Computed values

Q: What does r2SCAN give for CaY$_{2}$HfO$_{6}$ (R3, No. 146)?
A: The optical dielectric constant is 3.81, the ionic permittivity is 10.6, the refr. index is 1.95, the birefringence is 0.052, the electronic zero-frequency reflectivity R(0) is 0.104 and the electronic polarisability is 16.1 Å³ per formula unit.

Task: estimate the r2SCAN result for BaSnTeO6 (P-31c) (at 300 K).
Answer: phononic part of the thermal conductivity for heat flow along the crystallographic a axis 7.5 W m⁻¹ K⁻¹, κ$_{ph}$ ∥ b 7.5 W m⁻¹ K⁻¹ and lattice thermal conductivity along [001] 3.6 W m⁻¹ K⁻¹

Task: estimate the r2SCAN+rVV10 and r2SCAN result for LuOI (P4/nmm).
Answer: ν of the strongest IR band 377 cm-1, IR intensity of the most intense mode 1156 km/mol, ΣI_IR 1568 km/mol and highest infrared-active longitudinal optical mode frequency 567 cm-1

Task: estimate the PBEsol+SOC result for hexagonal Laves phase CeOs$_{2}$.
Answer: plasma frequency ω$_{p}$ 2.6 eV, root mean square electron velocity on the Fermi surface 0.20 ×10⁶ m/s, logarithmic moment ω$_{ln}$ of the Eliashberg function 9.1 meV, coupling-weighted RMS phonon energy 12 meV, product λ⟨ω²⟩ of electron-phonon coupling strength and mean-square phonon energy 82 meV² and phonon energy at 50% of the integrated e-ph coupling strength λ 9.9 meV